Computed values

crystal & system & theory & remark & result \\
\hline
initially clean Rh(100) after adsorption of 3.5 Br atoms per nm² & lateral cell area of 1.15 nm² & r²SCAN+rVV10 & its electronic state is in doubt & broken backbonds per supercell 0 \\
hydroxylated α-Al2O3(0001), with 15.3 bridging OH per nm² & reaction O-H* + Sb(NMe2)3 → O-Sb(NMe2)2* + HNMe2 (first ligand exchange), 1.37 nm² cell & rev-vdW-DF2//r²SCAN+rVV10 & not checked against measurements; includes a rearrangement after desorption & desorption energy of the gaseous product -0.36 eV \\
aqueous conversion of [NbO(C3H2O4)(C3H3O4)(H2O)2] (distorted pentagonal bipyramidal, singlet, ligand bound by 4 carboxyl O, protonated at carboxyl O) to [NbO(C3H2O4)(C3H3O4)(H2O)] (octahedral, singlet, ligand bound by 4 carboxyl O, protonated at carboxyl O) & balanced by liquid water; ligand, in any protonation state: malonate & LC-ωPBE-D3(BJ)/SMD//B3LYP-D4 with no outer waters & not checked against measurements & ΔG°(25 °C) 0.4 kJ mol⁻¹ \\
the reaction Al(N(CH3)2)2(acac)* → Al(N(CH3)2)(acac)* + N(CH3)2* on Al-terminated NiAl(100) & acac: acetylacetonate & rev-vdW-DF2 & - & dTS(Al-N), breaking bond 3.31 Å; ν_imag of the transition state (magnitude, slab frozen) 96 cm^-1; net adsorbate charge at the transition state from Bader analysis -2.51 e; E_ZPE(TS) − E_ZPE(IS) -0.04 eV \\